Computed values

[DFT (r2SCAN)] palladium silicide (Pd2Si) in P-62m, hexagonal, Fe2P prototype, fully relaxed shear in the (01-10)[0001] slip system: shear modulus (at small strain) = 104 GPa
[DFT (r2SCAN)] potassium tantalate (KTaO3) in Pm-3m, cubic, cubic perovskite, (001)[110] shear, remaining stress components relaxed: shear modulus (at small strain) = 107 GPa
[r2SCAN+rVV10] molybdenum disulfide (MoS2) in P63/mmc, hexagonal, 2H, relaxed (pure) shear in the (10-10)[-12-10] system: shear modulus (at small strain) = 86 GPa
[DFT (r2SCAN)] disilicon dinitride oxide (Si2N2O) in Cmc21, orthorhombic, Si2N2O-type (a > b > c), shear in the [010] direction on the (001) plane, remaining stresses relaxed to zero: shear modulus (at small strain) = 146 GPa